First-principles data

H2 adsorbed on Ir(111)-(2×2)-O with 0.25 ML O in fcc hollows, coverage 0.98 per nm², reacted: split into 2 × H (on Ir), 1 H-H bond opened | r2SCAN+rVV10 | nonlocal dispersion contribution to the adsorption energy: -0.09 eV